Calculated properties

| compound | symmetry | method | bulk modulus B [GPa] |
|---|---|---|---|
| ordered CdTe0.25Se0.75 | P-43m, cubic | GGA-PBE | 43 |